Simulation summary

stannite BeCu2S4Sn by HSE06 -> calculated band gap 1.16 eV
HfO6Si2 (space group C2/c, No. 15) by HSE06 -> calculated band gap 6.37 eV
BCaO4Sc (space group Pnma, No. 62) by GW (G0W0 from r2SCAN) -> calculated band gap 7.44 eV
Se4Sn3Sr (space group R-3m, No. 166) by HSE06 -> calculated band gap 0.45 eV